First-principles data

Hf2CCd [R3m, no. 160], fixed Hf2CSn cell | r2SCAN+rVV10 | calculated electronic band gap: 0.00 eV
zinc-blende GaAs [F-43m] | GGA-PBEsol | ω_max(Γ) of the simulation cell: 262.4 cm^-1
YScSe2 [R-3m, no. 166] | HSE (remark: doubtful: it includes the strain energy of another functional's geometry) | ΔE_f: -1.85 eV per atom
Cu4Ag4Ge [I4/mmm, no. 139] | optB88-vdW (remark: doubtful: it includes the strain energy of another functional's geometry) | ΔE_f: 0.12 eV per atom
La7In [Fm-3m, no. 225], [110] axis strained by +4.5%, remaining dimensions unchanged | r²SCAN (remark: without LO-TO splitting) | highest phonon wavenumber at q = 0 (without LO–TO splitting): 87 cm^-1
CaZrN2 [R-3m, no. 166], under 12 GPa pressure | GGA-PBEsol (remark: without LO-TO splitting) | highest phonon wavenumber at q = 0 (without LO–TO splitting): 643 cm^-1
Li2SnGeS4 [I-42m, no. 121] | OFR2 | ΔE_f: -0.82 eV per atom
Ag2InBS4 [I-4, no. 82], +3% biaxial strain parallel to (001), zero out-of-plane strain | PET-OMat-S (machine-learned potential) | energy difference ΔE with respect to the unstrained lattice: 15.16 meV/atom | direction-averaged in-plane stress σ_ip (positive for tension): 3.624 GPa
PtCu2Al [F-43m, no. 216] | HSE12s | lowest optical-branch frequency at the BZ center (negative for an imaginary mode): 128.2 cm^-1
SrSc2ZrO6 [P-3m1, no. 164] | DFT-LDA | ΔE_f: -3.63 eV per atom
YCuS2 [P3m1, no. 156] | r²SCAN (remark: without LO-TO splitting) | highest phonon wavenumber at q = 0 (without LO–TO splitting): 342 cm^-1
K3ScCl6 [R-3, no. 148] | DFT-LDA | ΔE_f: -2.24 eV per atom
TiRuAl2 [F-43m, no. 216], under 12 GPa pressure | B1WC | calculated direct gap E_g,dir: 1.306 eV
L12 MgAl3 | HISS+SOC | calculated electronic band gap: 0.00 eV
Ca3AlN [Pm-3m, no. 221], fixed Ca3GaN cell | HSE | DOS near E_F (about ±0.2 eV): 0.515 states/eV per atom
CdPb3S3Se [R3m, no. 160] | HSE | calculated direct gap E_g,dir: 1.120 eV